| formula | space group | method | band gap calculated with the GLLB-SC functional [eV] |
|---|---|---|---|
| MgCdInAsSe2 | P3m1 | GLLB-SC | 1.15 |